We ran DFT-r2SCAN on N4Sc4Zr (R-3m) (spin-orbit: if heavy) and found that its logarithmically averaged phonon energy ħω_log is 38.9 meV, its intrinsic London penetration depth from r²SCAN, with any correction for spin-orbit coupling is 70 nm, its ξ_clean (r²SCAN, incl. spin-orbit coupling correction, if any) is 317 nm, its relative spread of the superconducting gap over the Fermi surface (r2SCAN, with any SOC correction) is 36 % and its r2SCAN λ⟨ω²⟩ with spin-orbit correction where applied is 873 meV².

When Tc2Si (Pnma) (spin-orbit: if heavy) is calculated with DFT-r2SCAN, the logarithmically averaged phonon energy ħω_log is 15.4 meV, the intrinsic London penetration depth from r²SCAN, with any correction for spin-orbit coupling is 78 nm, the ξ_clean (r²SCAN, incl. spin-orbit coupling correction, if any) is 29 nm, the relative spread of the superconducting gap over the Fermi surface (r2SCAN, with any SOC correction) is 28 % and the r2SCAN λ⟨ω²⟩ with spin-orbit correction where applied is 339 meV².

When La2Li3Ni2 (Cmmm) is calculated with DFT-PBEsol, the logarithmically averaged phonon energy ħω_log is 9.3 meV, the clean-limit London penetration depth is 86 nm, the coherence length ξ of the defect-free superconductor is 181 nm, the spread of SC gap Δ(k) over the FS is 102 % and the λep⟨(ħω)²⟩ is 105 meV².

We ran DFT-PBEsol on N2SiTi4 (Cmcm) and found that its logarithmically averaged phonon energy ħω_log is 32.1 meV, its clean-limit London penetration depth is 73 nm, its coherence length ξ of the defect-free superconductor is 1501 nm and its λep⟨(ħω)²⟩ is 570 meV².

When S4Sc3 (Cmmm) is calculated with DFT-PBEsol, the logarithmically averaged phonon energy ħω_log is 26.4 meV and the λep⟨(ħω)²⟩ is 194 meV².

When Ag5Sc (C2/m) (spin-orbit: if heavy) is calculated with DFT-r2SCAN, the logarithmically averaged phonon energy ħω_log is 10.7 meV and the r2SCAN λ⟨ω²⟩ with spin-orbit correction where applied is 45 meV².

When OSbSc2 (Pmmn) is calculated with DFT-PBEsol (remark: relaxed again into space group P4/nmm), the logarithmically averaged phonon energy ħω_log is 18.4 meV, the clean-limit London penetration depth is 68 nm, the coherence length ξ of the defect-free superconductor is 3329 nm and the λep⟨(ħω)²⟩ is 266 meV².

We ran DFT-PBEsol on D022 NbAl3 (I4/mmm) and found that its logarithmically averaged phonon energy ħω_log is 31.0 meV and its λep⟨(ħω)²⟩ is 99 meV².

When HgRhTl3 (C2/m) is calculated with DFT-PBEsol, the logarithmically averaged phonon energy ħω_log is 5.1 meV, the clean-limit London penetration depth is 60 nm, the coherence length ξ of the defect-free superconductor is 440 nm, the spread of SC gap Δ(k) over the FS is 49 % and the λep⟨(ħω)²⟩ is 38 meV².

When C4GaV6 (Cmcm) is calculated with DFT-PBEsol, the logarithmically averaged phonon energy ħω_log is 32.4 meV and the λep⟨(ħω)²⟩ is 585 meV².

We ran DFT-PBEsol on AlPrPt (P-62m) and found that its logarithmically averaged phonon energy ħω_log is 11.7 meV, its clean-limit London penetration depth is 75 nm, its coherence length ξ of the defect-free superconductor is 493 nm and its λep⟨(ħω)²⟩ is 113 meV².

When C2TiV (R-3m) is calculated with DFT-PBEsol, the logarithmically averaged phonon energy ħω_log is 40.8 meV, the clean-limit London penetration depth is 50 nm, the coherence length ξ of the defect-free superconductor is 169 nm, the spread of SC gap Δ(k) over the FS is 66 % and the λep⟨(ħω)²⟩ is 1254 meV².

We ran DFT-r2SCAN on AgBaGe (P6_3/mmc) (spin-orbit: if heavy) and found that its logarithmically averaged phonon energy ħω_log is 9.1 meV, its intrinsic London penetration depth from r²SCAN, with any correction for spin-orbit coupling is 59 nm, its ξ_clean (r²SCAN, incl. spin-orbit coupling correction, if any) is 555 nm, its relative spread of the superconducting gap over the Fermi surface (r2SCAN, with any SOC correction) is 80 % and its r2SCAN λ⟨ω²⟩ with spin-orbit correction where applied is 60 meV².

We ran DFT-PBEsol on Cd3Tb (P6_3/mmc) and found that its logarithmically averaged phonon energy ħω_log is 8.2 meV, its clean-limit London penetration depth is 55 nm, its coherence length ξ of the defect-free superconductor is 2989 nm and its λep⟨(ħω)²⟩ is 42 meV².

We ran DFT-PBEsol on B4NbZr (P6/mmm) and found that its logarithmically averaged phonon energy ħω_log is 41.6 meV, its clean-limit London penetration depth is 33 nm, its coherence length ξ of the defect-free superconductor is 6995 nm and its λep⟨(ħω)²⟩ is 977 meV².

We ran DFT-PBEsol on DySe (Fm-3m) and found that its logarithmically averaged phonon energy ħω_log is 9.1 meV, its clean-limit London penetration depth is 39 nm, its coherence length ξ of the defect-free superconductor is 224 nm, its spread of SC gap Δ(k) over the FS is 67 % and its λep⟨(ħω)²⟩ is 97 meV².

When Ga3PdSc3 (Cmcm) (spin-orbit: if heavy) is calculated with DFT-r2SCAN, the logarithmically averaged phonon energy ħω_log is 11.3 meV, the intrinsic London penetration depth from r²SCAN, with any correction for spin-orbit coupling is 94 nm, the ξ_clean (r²SCAN, incl. spin-orbit coupling correction, if any) is 95 nm, the relative spread of the superconducting gap over the Fermi surface (r2SCAN, with any SOC correction) is 59 % and the r2SCAN λ⟨ω²⟩ with spin-orbit correction where applied is 156 meV².

When MoRu3 (P6_3/mmc) is calculated with DFT-PBEsol, the logarithmically averaged phonon energy ħω_log is 21.4 meV, the clean-limit London penetration depth is 41 nm, the coherence length ξ of the defect-free superconductor is 74 nm, the spread of SC gap Δ(k) over the FS is 46 % and the λep⟨(ħω)²⟩ is 324 meV².

When CuNb2Si2 (P4/mbm) (spin-orbit: if heavy) is calculated with DFT-r2SCAN, the logarithmically averaged phonon energy ħω_log is 12.7 meV, the intrinsic London penetration depth from r²SCAN, with any correction for spin-orbit coupling is 73 nm, the ξ_clean (r²SCAN, incl. spin-orbit coupling correction, if any) is 18 nm, the relative spread of the superconducting gap over the Fermi surface (r2SCAN, with any SOC correction) is 54 % and the r2SCAN λ⟨ω²⟩ with spin-orbit correction where applied is 447 meV².

We ran DFT-r2SCAN on Ca3PdSi3 (C2/m) (spin-orbit: if heavy) and found that its logarithmically averaged phonon energy ħω_log is 16.5 meV and its r2SCAN λ⟨ω²⟩ with spin-orbit correction where applied is 174 meV².